## GeBi2Te4 (space group R3m), two-dimensional structure, 2 layers
r²SCAN+rVV10 results
remark: doubtful
ionization energy: 4.27 eV

## Pt4Se3S5, two-dimensional structure
HSE06@PBE results
remark: doubtful
ionization energy: 6.46 eV